Relaxed structures from a DFT study of these cases:
- a Ga vacancy with added 2 H near the interface of SiO2 on the polar faces of GaN
- a Ga vacancy near the interface of SiO2 on the polar faces of GaN

They can include metastable forms and reference structures, such as a clean host or a free molecule. Learned potentials proposed many of the starting structures, and made any amorphous part.

A periodic cell (Ga78H8N75O73Si33, charge -1), relaxed in HSE06:
267
Lattice="11.4786 0 0 -0.4415 11.4701 0 0.483 -0.349 25.1699" pbc="T T T"
N 2.299 8.889 0.429
N 8.459 7.248 0.504
N 4.596 11.154 0.593
N 9.38 4.226 0.693
N 6.247 4.923 0.731
N 3.222 5.774 0.707
N 0.114 6.519 0.713
N 5.413 8.054 0.68
N 1.89 0.502 0.843
N 1.009 3.513 0.843
N 10.711 9.607 0.817
N 7.723 10.392 0.834
N 10.314 1.232 0.898
N 7.198 1.969 0.883
N 4.111 2.765 0.951
Ga 4.072 9.39 1.209
Ga 3.722 0.927 1.342
Ga 8.012 5.475 1.258
Ga 1.877 7.102 1.256
Ga 10.255 7.78 1.25
Ga 7.199 8.589 1.321
Ga 1.028 10.132 1.316
Ga 6.761 0.157 1.372
Ga 8.976 2.475 1.429
Ga 2.763 4.037 1.429
Ga 11.12 4.781 1.362
Ga 4.997 6.244 1.361
Ga 0.564 1.748 1.492
Ga 5.88 3.229 1.513
Ga 9.457 10.932 1.484
N 8.06 5.543 3.243
N 1.895 7.092 3.228
N 10.25 7.824 3.232
N 4.09 9.364 3.198
N 6.755 0.172 3.323
N 3.682 0.939 3.312
N 11.145 4.771 3.314
N 4.986 6.302 3.296
N 7.191 8.583 3.266
N 1.022 10.117 3.269
N 0.585 1.727 3.406
N 8.953 2.487 3.375
N 5.872 3.239 3.42
N 2.767 4.023 3.356
N 9.421 10.895 3.401
Ga 3.212 5.821 3.931
Ga 0.12 6.573 3.897
Ga 8.508 7.307 3.928
Ga 5.41 8.099 3.91
Ga 2.35 8.858 3.92
Ga 10.742 9.588 3.942
Ga 4.547 11.126 3.946
Ga 1.917 0.426 3.951
Ga 10.29 1.221 4.011
Ga 7.193 1.949 4.001
Ga 4.09 2.727 3.989
Ga 1 3.522 3.992
Ga 9.373 4.288 3.961
Ga 6.316 5.044 3.968
Ga 7.637 10.368 3.951
N 1.905 0.434 5.895
N 10.292 1.219 5.949
N 7.184 1.97 5.931
N 4.092 2.746 5.929
N 0.999 3.514 5.92
N 9.37 4.296 5.908
N 6.308 5.053 5.909
N 3.224 5.817 5.868
N 0.123 6.576 5.861
N 8.509 7.325 5.887
N 5.426 8.099 5.87
N 2.351 8.863 5.861
N 10.745 9.606 5.889
N 7.64 10.38 5.894
N 4.557 11.142 5.888
Ga 3.67 0.94 6.536
Ga 8.946 2.5 6.539
Ga 2.766 4.046 6.531
Ga 11.148 4.792 6.52
Ga 4.981 6.326 6.531
Ga 1.902 7.086 6.505
Ga 10.271 7.839 6.539
Ga 7.183 8.604 6.52
Ga 1.032 10.125 6.543
Ga 9.413 10.88 6.526
Ga 6.757 0.18 6.555
Ga 0.6 1.716 6.551
Ga 5.87 3.268 6.555
Ga 8.051 5.56 6.59
Ga 4.111 9.365 6.6
N 1.906 7.081 8.434
N 6.777 0.198 8.499
N 3.665 0.978 8.473
N 0.617 1.715 8.508
N 8.936 2.5 8.465
N 5.869 3.288 8.499
N 2.743 4.062 8.459
N 11.141 4.783 8.456
N 4.96 6.232 8.483
N 10.251 7.854 8.501
N 7.273 8.652 8.473
N 4.084 9.406 8.488
N 1.017 10.145 8.497
N 9.432 10.891 8.466
N 8.033 5.56 8.554
H 5.079 7.181 8.841
H 6.324 8.515 8.825
Ga 10.28 1.228 9.031
Ga 4.071 2.781 9.048
Ga 0.15 6.573 9.04
Ga 7.174 1.992 9.14
Ga 1.002 3.532 9.109
Ga 9.384 4.266 9.133
Ga 2.379 8.854 9.098
Ga 10.759 9.64 9.138
Ga 4.549 11.139 9.081
Ga 1.95 0.426 9.162
Ga 3.189 5.813 9.187
Ga 8.485 7.327 9.202
Ga 7.686 10.43 9.17
Ga 6.279 5.035 9.279
N 10.292 1.227 10.933
N 4.028 2.803 10.929
N 0.171 6.571 10.945
N 2.388 8.838 11.037
N 7.161 1.98 11.091
N 0.968 3.512 11.08
N 9.385 4.227 11.051
N 3.243 5.816 11.099
N 10.826 9.608 11.134
N 7.749 10.4 11.096
N 4.556 11.17 11.05
N 1.975 0.447 11.247
N 8.521 7.325 11.186
N 6.253 4.996 11.279
Ga 4.207 9.302 11.344
Ga 10.331 7.804 11.438
Ga 0.554 1.695 11.457
N 5.515 8.064 11.512
Ga 11.135 4.83 11.646
Ga 6.794 0.168 11.688
Ga 3.804 1.071 11.691
Ga 8.955 2.446 11.708
Ga 5.755 3.155 11.723
Ga 9.522 10.936 11.713
Ga 2.756 4.052 11.764
Ga 8.072 5.483 11.782
Ga 1.913 7.065 11.788
Ga 1.136 10.068 11.874
Ga 4.936 6.332 12.024
Ga 7.241 8.667 11.952
O 4.882 2.06 13.185
O 10.718 0.006 13.311
H 2.676 3.921 13.285
H 1.723 6.979 13.297
O 6.615 -0.164 13.426
O 11.029 5.419 13.351
O 9.006 1.996 13.458
O 8.373 5.262 13.533
O 1.429 9.686 13.62
O 7.572 9.065 13.712
O 4.729 6.2 13.859
Si 9.758 0.854 14.322
Si 9.765 5.356 14.326
Si 7.024 10.4 14.443
Si 4.93 2.397 14.797
O 6.095 3.538 14.913
O 3.16 8.033 14.948
Si 2.325 9.419 14.916
O 8.724 -0.193 15.002
O 3.43 10.613 14.967
Si 3.882 6.6 15.163
O 3.477 2.923 15.277
O 9.925 4.105 15.32
O 9.717 6.695 15.273
O 2.715 5.47 15.406
O 10.648 1.562 15.479
O 5.328 1.145 15.726
O 5.973 10.166 15.676
O 0.923 3.459 15.791
Si 2.445 3.977 15.952
O 7.422 5.705 16.037
Si 4.636 11.03 15.961
Si 10.861 3.05 16.074
Si 6.806 4.196 16.213
O 1.442 9.47 16.261
Si 8.589 6.801 16.415
O 4.76 6.699 16.574
O 8.208 8.372 16.65
O 7.859 3.143 16.829
O 10.438 9.823 16.892
O 5.627 4.361 17.317
O 2.683 3.994 17.531
Si 0.445 9.539 17.494
Si 8.963 9.534 17.499
O 4.157 10.766 17.485
O 10.343 3.069 17.633
O 8.012 10.822 17.743
Si 5.274 5.845 17.87
O 9.14 6.333 17.869
Si 8.792 3.044 18.153
O 0.498 8.138 18.33
O 0.892 10.757 18.491
O 6.617 6.325 18.698
O 8.489 1.68 18.949
Si 2.743 4.788 18.912
Si 4.799 -0.233 19.013
O 4.078 5.713 18.952
O 9.324 9.07 19.018
Si 7.931 0.174 19.05
O 1.454 5.744 19.122
Si 8.151 5.864 19.065
O 6.345 0.158 19.192
O 8.371 4.256 19.16
O 3.946 1.125 19.272
Si 0.982 7.221 19.573
Si 1.136 -0.214 20.025
O 2.806 3.597 19.984
O 3.923 10.009 20
O 1.622 1.302 20.315
Si 3.079 2.045 20.29
O 2.265 7.93 20.251
Si 9.397 10.006 20.341
O 8.071 10.915 20.385
O 10.617 11.063 20.39
O 8.612 6.546 20.453
O 11.243 7.016 20.646
Si 2.797 9.298 20.927
O 1.548 10.318 21.02
Si 9.785 7.287 21.283
O 9.544 8.877 21.469
O 3.938 2.169 21.651
O 5.35 0.053 22.338
O 3.212 8.915 22.455
Si 4.829 1.491 22.792
O 9.654 6.734 22.828
O 5.732 8.984 23.399
O 6.035 2.272 23.544
O 4.923 4.51 23.494
O 11.071 4.609 23.54
O 1.099 7.683 23.533
O 9.79 2.258 23.612
O 8.363 4.425 23.628
O 2.334 5.089 23.553
O 1.127 1.216 23.735
O 6.982 6.595 23.653
O 7.794 -0.223 23.804
O 4.287 6.942 23.802
Si 2.278 8.726 23.783
O 8.334 8.666 23.811
Ga 5.609 10.722 23.777
O 9.915 10.684 23.822
O 3.704 1.063 23.948
Ga 0.762 5.924 23.925
Si 8.534 7.082 23.936
O 1.661 10.236 23.864
Si 9.794 3.795 24.041
Ga 6.602 4.03 23.951
Ga 10.861 0.923 24.097
Si 3.783 5.418 24.084
Si 5.744 7.589 24.084
Si 8.452 10.196 24.238
Si 2.319 0.31 24.259
H 7.657 1.587 25.029
H 1.498 3.111 24.992
H 11.14 9.376 24.972
H 4.67 2.435 25.107

A periodic cell (Ga78H8N75O73Si33, charge -1), relaxed in HSE06:
267
Lattice="11.4786 0 0 -0.4415 11.4701 0 0.483 -0.349 25.1699" pbc="T T T"
N 2.295 8.861 0.432
N 8.451 7.219 0.506
N 4.586 11.125 0.605
N 9.372 4.197 0.695
N 6.24 4.891 0.739
N 3.215 5.743 0.71
N 0.109 6.491 0.713
N 5.404 8.022 0.686
N 1.88 0.471 0.844
N 0.998 3.48 0.847
N 10.702 9.576 0.82
N 7.712 10.364 0.843
N 10.303 1.203 0.904
N 7.188 1.938 0.894
N 4.1 2.732 0.96
Ga 4.064 9.358 1.22
Ga 8.004 5.446 1.264
Ga 1.871 7.073 1.263
Ga 10.247 7.749 1.256
Ga 7.189 8.559 1.327
Ga 1.02 10.1 1.318
Ga 6.75 0.127 1.388
Ga 3.709 0.894 1.356
Ga 8.966 2.446 1.438
Ga 2.753 4.004 1.433
Ga 11.112 4.751 1.365
Ga 4.988 6.212 1.37
Ga 0.554 1.714 1.5
Ga 5.868 3.197 1.523
Ga 9.447 10.902 1.491
N 8.046 5.506 3.247
N 1.883 7.055 3.235
N 10.237 7.786 3.236
N 4.077 9.328 3.207
N 6.74 0.133 3.336
N 3.665 0.901 3.324
N 11.131 4.734 3.315
N 4.972 6.265 3.304
N 7.177 8.547 3.272
N 1.008 10.08 3.271
N 0.57 1.687 3.414
N 8.938 2.45 3.384
N 5.854 3.201 3.43
N 2.751 3.985 3.359
N 9.407 10.857 3.407
Ga 3.198 5.778 3.939
Ga 0.106 6.534 3.904
Ga 8.494 7.27 3.933
Ga 5.396 8.062 3.92
Ga 2.335 8.824 3.928
Ga 10.729 9.55 3.946
Ga 1.9 0.385 3.966
Ga 10.275 1.181 4.023
Ga 7.176 1.912 4.01
Ga 4.07 2.689 4.003
Ga 0.985 3.484 3.996
Ga 9.36 4.252 3.966
Ga 6.302 5.006 3.976
Ga 7.624 10.329 3.963
Ga 4.531 11.088 3.959
N 1.882 0.385 5.909
N 7.16 1.927 5.938
N 4.063 2.702 5.944
N 0.979 3.468 5.921
N 9.351 4.255 5.911
N 6.289 5.009 5.915
N 3.206 5.764 5.874
N 0.106 6.527 5.868
N 8.489 7.283 5.888
N 5.408 8.056 5.88
N 2.331 8.827 5.869
N 10.729 9.561 5.89
N 7.623 10.335 5.906
N 4.536 11.101 5.9
N 10.27 1.171 5.961
Ga 8.923 2.459 6.54
Ga 11.131 4.739 6.531
Ga 4.96 6.281 6.537
Ga 1.891 7.044 6.499
Ga 10.252 7.797 6.539
Ga 7.166 8.558 6.535
Ga 9.4 10.825 6.542
Ga 6.739 0.135 6.561
Ga 3.643 0.894 6.556
Ga 0.582 1.675 6.563
Ga 5.842 3.225 6.56
Ga 2.733 3.999 6.556
Ga 8.032 5.52 6.596
Ga 4.092 9.322 6.61
Ga 1.005 10.079 6.57
N 1.903 7.038 8.418
N 6.755 0.148 8.506
N 3.627 0.925 8.495
N 0.589 1.668 8.511
N 8.906 2.459 8.462
N 5.829 3.241 8.503
N 2.692 4.005 8.491
N 11.12 4.718 8.468
N 4.931 6.183 8.486
N 10.233 7.798 8.489
N 7.262 8.6 8.487
N 4.064 9.362 8.499
N 0.979 10.091 8.53
N 9.424 10.82 8.484
N 8.007 5.518 8.557
H 5.048 7.131 8.844
H 6.317 8.453 8.845
Ga 10.256 1.176 9.011
Ga 0.14 6.528 8.997
Ga 7.143 1.948 9.129
Ga 4.033 2.731 9.063
Ga 9.353 4.226 9.129
Ga 2.357 8.807 9.1
Ga 4.524 11.095 9.088
Ga 1.898 0.384 9.199
Ga 0.955 3.455 9.181
Ga 3.16 5.759 9.192
Ga 8.489 7.281 9.227
Ga 10.735 9.546 9.203
Ga 7.671 10.381 9.174
Ga 6.252 4.988 9.273
N 10.223 1.172 10.886
N 3.978 2.745 10.948
N 0.215 6.512 10.861
N 2.381 8.786 11.041
N 7.119 1.943 11.073
N 9.347 4.204 11.062
N 3.228 5.749 11.108
N 7.737 10.355 11.109
N 4.535 11.123 11.069
N 0.886 3.419 11.196
N 8.512 7.266 11.19
N 10.795 9.484 11.239
N 1.918 0.391 11.256
N 6.211 4.94 11.267
Ga 4.197 9.248 11.336
N 5.51 8.016 11.5
Ga 11.097 4.837 11.597
Ga 6.777 0.133 11.677
Ga 3.746 1.005 11.669
Ga 0.43 1.559 11.678
Ga 8.912 2.409 11.652
Ga 5.713 3.106 11.727
Ga 10.348 7.598 11.655
Ga 9.529 10.892 11.678
Ga 2.709 3.99 11.792
Ga 8.011 5.448 11.778
Ga 1.905 7.01 11.757
Ga 7.243 8.608 11.937
Ga 1.129 10.007 11.886
Ga 4.921 6.286 12.014
O 10.646 6.019 13.065
O 10.943 0.33 13.18
O 4.895 2.07 13.208
H 2.669 3.912 13.322
H 1.672 6.951 13.271
O 6.693 -0.122 13.435
O 8.99 2.055 13.428
O 8.202 5.297 13.569
O 1.491 9.754 13.646
O 7.567 9.028 13.702
O 4.752 6.208 13.858
Si 9.839 0.969 14.25
Si 9.619 5.577 14.251
Si 7.118 10.411 14.403
Si 4.966 2.43 14.805
O 8.496 11.216 14.812
O 6.088 3.614 14.907
O 3.185 8.056 14.918
Si 2.397 9.466 14.928
O 10.152 4.277 15.026
O 3.543 10.62 14.986
Si 3.911 6.632 15.153
O 3.525 2.945 15.33
O 9.618 6.832 15.279
O 2.749 5.505 15.411
O 10.614 1.699 15.466
O 5.402 1.195 15.74
O 0.988 3.491 15.739
O 6.12 10.258 15.692
Si 10.9 3.21 15.967
Si 2.495 4.015 15.964
Si 4.747 11.073 15.969
O 7.371 5.83 16.052
Si 6.788 4.301 16.188
O 1.521 9.524 16.281
Si 8.521 6.931 16.445
O 4.771 6.758 16.573
O 7.917 3.293 16.742
O 8.183 8.502 16.69
O 10.495 9.849 16.868
O 5.641 4.425 17.33
O 10.359 3.323 17.51
Si 0.496 9.565 17.493
Si 9.019 9.634 17.503
O 4.272 10.795 17.494
O 2.662 4.057 17.551
O 8.114 10.958 17.711
Si 5.276 5.913 17.876
O 9.118 6.444 17.87
Si 8.83 3.19 18.079
O 0.529 8.15 18.306
O 0.919 10.771 18.511
O 6.608 6.41 18.709
O 8.572 1.807 18.858
Si 2.761 4.839 18.937
Si 4.891 -0.192 19.023
Si 8.017 0.302 19.017
O 4.079 5.786 18.95
O 9.376 9.18 19.022
O 8.374 4.35 19.126
Si 8.144 5.956 19.07
O 6.43 0.255 19.184
O 1.47 5.781 19.198
O 4.005 1.145 19.277
Si 1 7.278 19.589
Si 1.203 -0.161 20.036
O 2.896 3.641 19.992
O 4.027 10.035 20.004
O 2.279 8.022 20.236
O 1.658 1.374 20.265
Si 3.133 2.079 20.283
Si 9.445 10.093 20.361
O 8.163 11.066 20.36
O 8.612 6.623 20.456
O 10.704 11.095 20.46
O 11.245 7.112 20.649
Si 2.872 9.356 20.932
O 1.676 10.435 21.033
Si 9.785 7.356 21.296
O 9.516 8.944 21.479
O 3.963 2.169 21.662
O 5.353 0.035 22.35
O 3.24 8.921 22.459
Si 4.831 1.471 22.807
O 9.657 6.758 22.821
O 5.728 8.96 23.41
O 4.925 4.491 23.494
O 11.056 4.603 23.539
O 1.129 7.649 23.512
O 6.035 2.249 23.567
O 9.791 2.241 23.608
O 8.36 4.412 23.628
O 2.332 5.05 23.556
O 1.118 1.183 23.734
O 6.976 6.572 23.653
O 7.784 -0.245 23.812
O 4.276 6.918 23.804
O 8.318 8.645 23.823
Si 2.294 8.701 23.779
Ga 5.6 10.696 23.794
O 9.903 10.661 23.832
O 3.694 1.038 23.947
Ga 0.766 5.9 23.928
Si 8.527 7.062 23.939
O 1.657 10.204 23.865
Si 9.79 3.776 24.044
Ga 6.601 4.01 23.963
Ga 10.852 0.9 24.104
Si 3.779 5.39 24.087
Si 5.736 7.562 24.09
Si 8.441 10.174 24.25
Si 2.312 0.28 24.26
H 7.643 1.554 25.041
H 1.489 3.074 24.996
H 11.129 9.347 24.976
H 4.661 2.399 25.116

A periodic cell (Ga78H8N75O73Si33, charge +2, net moment 1 μB), relaxed in HSE06:
267
Lattice="11.4786 0 0 -0.4415 11.4701 0 0.483 -0.349 25.1699" pbc="T T T"
N 2.317 8.857 0.414
N 8.489 7.239 0.528
N 4.598 11.136 0.593
N 9.406 4.213 0.713
N 3.258 5.742 0.729
N 0.146 6.484 0.709
N 5.421 8.04 0.685
N 1.882 0.461 0.845
N 6.3 4.978 0.796
N 10.715 9.577 0.83
N 7.723 10.378 0.848
N 10.312 1.203 0.904
N 7.207 1.967 0.871
N 4.127 2.741 0.908
N 1.027 3.474 0.855
Ga 4.073 9.376 1.215
Ga 3.715 0.907 1.326
Ga 8.08 5.477 1.329
Ga 1.897 7.073 1.257
Ga 10.292 7.75 1.262
Ga 7.214 8.579 1.337
Ga 1.033 10.092 1.32
Ga 6.766 0.153 1.371
Ga 8.989 2.457 1.442
Ga 2.777 3.998 1.441
Ga 11.153 4.752 1.379
Ga 5.002 6.257 1.423
Ga 0.562 1.713 1.499
Ga 5.891 3.231 1.476
Ga 9.461 10.906 1.495
N 1.908 7.059 3.236
N 10.267 7.791 3.245
N 4.097 9.339 3.211
N 6.761 0.152 3.325
N 3.681 0.919 3.304
N 11.161 4.74 3.329
N 8.082 5.52 3.284
N 4.993 6.284 3.34
N 7.199 8.557 3.284
N 1.029 10.085 3.275
N 0.589 1.692 3.416
N 8.961 2.461 3.388
N 5.875 3.221 3.397
N 2.778 3.99 3.363
N 9.427 10.863 3.414
Ga 3.213 5.783 3.946
Ga 0.132 6.538 3.909
Ga 8.525 7.288 3.946
Ga 5.423 8.08 3.921
Ga 2.348 8.828 3.913
Ga 10.75 9.559 3.946
Ga 4.551 11.115 3.928
Ga 1.92 0.394 3.955
Ga 10.295 1.188 4.023
Ga 7.195 1.931 3.995
Ga 4.099 2.699 3.99
Ga 1.01 3.484 3.997
Ga 9.394 4.255 3.979
Ga 6.33 5.012 3.978
Ga 7.643 10.348 3.958
N 1.904 0.392 5.91
N 7.179 1.936 5.934
N 4.087 2.709 5.941
N 1.003 3.473 5.926
N 9.376 4.261 5.923
N 6.312 5.014 5.921
N 3.224 5.771 5.886
N 0.131 6.534 5.88
N 8.512 7.294 5.903
N 5.43 8.067 5.904
N 2.343 8.833 5.869
N 10.751 9.569 5.899
N 7.641 10.348 5.912
N 4.555 11.12 5.889
N 10.292 1.179 5.967
Ga 3.658 0.909 6.542
Ga 8.945 2.466 6.536
Ga 11.155 4.741 6.533
Ga 4.98 6.275 6.525
Ga 1.907 7.047 6.501
Ga 10.279 7.804 6.539
Ga 7.201 8.573 6.529
Ga 4.104 9.34 6.486
Ga 9.423 10.837 6.538
Ga 6.761 0.149 6.553
Ga 0.602 1.682 6.561
Ga 5.865 3.229 6.554
Ga 2.753 4 6.551
Ga 8.058 5.524 6.593
Ga 1.019 10.093 6.564
N 1.927 7.041 8.433
N 3.951 9.498 8.428
N 6.778 0.151 8.517
N 3.647 0.914 8.497
N 0.617 1.672 8.517
N 8.927 2.463 8.463
N 5.848 3.239 8.503
N 2.712 4.004 8.494
N 11.142 4.719 8.475
N 4.948 6.186 8.492
N 10.261 7.805 8.494
N 7.284 8.613 8.498
N 1.014 10.098 8.546
N 9.449 10.827 8.489
N 8.027 5.524 8.562
H 5.114 7.123 8.843
H 6.35 8.415 8.845
Ga 10.282 1.187 9.012
Ga 0.151 6.52 9.006
Ga 7.175 1.964 9.131
Ga 4.053 2.74 9.065
Ga 9.376 4.228 9.131
Ga 4.573 11.196 9.147
Ga 1.913 0.403 9.227
Ga 0.971 3.458 9.189
Ga 3.174 5.749 9.194
Ga 8.528 7.278 9.217
Ga 2.292 8.777 9.159
Ga 10.744 9.55 9.211
Ga 7.705 10.397 9.182
Ga 6.281 4.976 9.262
N 10.242 1.189 10.887
N 3.993 2.759 10.946
N 0.232 6.522 10.871
N 7.131 1.953 11.078
N 9.358 4.215 11.067
N 3.238 5.764 11.112
N 2.394 8.792 11.084
N 7.753 10.369 11.123
N 4.548 11.152 11.106
N 0.897 3.432 11.211
N 8.513 7.278 11.181
N 10.795 9.486 11.244
N 1.938 0.408 11.282
N 6.218 4.953 11.264
Ga 4.106 9.377 11.541
Ga 11.104 4.848 11.616
Ga 6.816 0.163 11.717
Ga 0.439 1.576 11.706
Ga 8.931 2.421 11.661
Ga 5.724 3.105 11.731
Ga 10.363 7.593 11.687
N 5.483 8.067 11.708
Ga 9.556 10.92 11.687
Ga 3.75 1.056 11.753
Ga 2.712 3.987 11.794
Ga 8.025 5.452 11.783
Ga 1.9 6.995 11.795
Ga 1.094 10.037 11.91
Ga 7.363 8.643 11.968
Ga 4.896 6.18 12.055
O 10.614 6.063 13.058
O 10.951 0.333 13.182
O 4.874 2.035 13.204
H 2.747 3.937 13.322
H 1.683 6.928 13.306
O 8.938 1.992 13.415
O 6.191 11.244 13.434
O 8.181 5.322 13.566
O 1.502 9.731 13.631
O 7.518 8.961 13.743
O 4.799 6.299 13.864
Si 9.822 0.947 14.257
Si 9.6 5.586 14.26
Si 7.09 10.369 14.437
Si 4.939 2.409 14.819
O 8.483 11.17 14.774
O 6.048 3.606 14.892
O 3.167 8.05 14.916
Si 2.377 9.459 14.943
O 10.146 4.248 14.951
O 3.535 10.605 14.959
Si 3.913 6.643 15.176
O 3.491 2.908 15.324
O 2.784 5.476 15.345
O 9.608 6.812 15.309
O 10.589 1.69 15.458
O 5.397 1.171 15.731
O 0.97 3.495 15.699
O 6.096 10.232 15.715
Si 10.883 3.21 15.943
Si 2.477 4.008 15.946
O 7.356 5.803 16.05
Si 4.721 11.053 15.973
Si 6.761 4.281 16.189
O 1.477 9.526 16.264
Si 8.495 6.907 16.466
O 4.761 6.758 16.586
O 7.886 3.263 16.723
O 8.129 8.474 16.683
O 10.438 9.805 16.837
O 5.606 4.414 17.32
O 10.332 3.343 17.473
O 2.623 4.097 17.527
Si 0.435 9.523 17.468
Si 8.968 9.606 17.496
O 4.215 10.768 17.479
O 8.065 10.932 17.689
Si 5.262 5.899 17.891
O 9.094 6.436 17.892
Si 8.81 3.172 18.059
O 0.492 8.099 18.254
O 0.843 10.708 18.504
O 6.591 6.384 18.725
O 8.574 1.782 18.826
Si 2.729 4.856 18.927
Si 4.845 -0.179 18.994
Si 7.971 0.296 18.986
O 4.057 5.786 18.956
O 9.332 9.158 19.014
O 6.377 0.296 19.133
O 8.348 4.321 19.114
Si 8.125 5.926 19.087
O 3.93 1.148 19.217
O 1.451 5.794 19.223
Si 0.965 7.292 19.574
Si 1.114 -0.176 20.001
O 2.856 3.637 19.96
O 4 10.074 20.016
O 1.502 1.39 20.095
Si 2.98 2.055 20.166
O 2.216 8.081 20.228
O 8.087 11.047 20.335
Si 9.366 10.072 20.353
O 8.593 6.563 20.493
O 10.64 11.05 20.481
O 11.213 7.151 20.637
Si 2.824 9.404 20.919
O 1.659 10.524 21.029
Si 9.757 7.356 21.287
O 9.408 8.926 21.479
O 3.665 2.019 21.63
O 5.441 0.052 22.3
O 3.209 8.98 22.462
Si 4.628 1.358 22.674
O 9.706 6.79 22.841
O 5.86 2.277 23.299
O 5.689 8.947 23.389
O 11.142 4.542 23.542
O 1.177 7.578 23.485
O 5.008 4.321 23.621
O 8.481 4.502 23.609
O 2.402 4.953 23.58
O 1.1 1.18 23.741
O 9.752 2.239 23.656
O 7.008 6.532 23.689
O 4.38 6.793 23.744
O 7.769 -0.245 23.823
O 8.247 8.631 23.849
Si 2.263 8.699 23.764
O 9.89 10.644 23.828
Ga 5.592 10.685 23.792
O 3.678 0.879 23.919
Ga 0.838 5.844 23.922
O 1.532 10.153 23.89
Ga 6.749 4.541 24.032
Si 8.599 7.074 23.966
Ga 10.832 0.889 24.096
Si 9.854 3.776 24.066
Si 3.834 5.309 24.12
Si 5.748 7.571 24.1
Si 2.247 0.224 24.265
Si 8.431 10.171 24.252
H 7.719 1.584 25.019
H 1.512 3.075 25.003
H 11.145 9.352 24.986
H 4.664 2.435 25.064
